First-principles data

C44H26 in P-1 was studied in r2SCAN+rVV10, where its B/G ratio equals 3.02, its longitudinal speed of sound equals 3.72 km/s, its shear sound velocity equals 1.78 km/s, its average sound velocity equals 2.00 km/s, its T_Debye equals 284 K and its minimum lattice contribution to the thermal conductivity equals 0.92 W/m-K.
Within r²SCAN, La2Rh in Pnma is found to have a mean Bader atomic volume of lanthanum of 26.1 Å^3 and a mean Bader atomic volume of rhodium of 33.2 Å^3.
Within r²SCAN, PtGeS in Pca2_1 is found to have a 44 component of the elastic stiffness tensor in Voigt notation of 70.7 GPa, a 55 component of the elastic stiffness tensor in Voigt notation of 69.9 GPa and a 66 component of the elastic stiffness tensor in Voigt notation of 71.6 GPa.
Within r²SCAN, Cr4SnSe8 in R-3m (remark: metallic, and in good metals electrons carry most of the heat) is found to have a B/G ratio of 1.66, a longitudinal speed of sound of 3.79 km/s, a shear sound velocity of 2.19 km/s, an average sound velocity of 2.43 km/s, a T_Debye of 254 K and a minimum lattice contribution to the thermal conductivity of 0.56 W/m-K.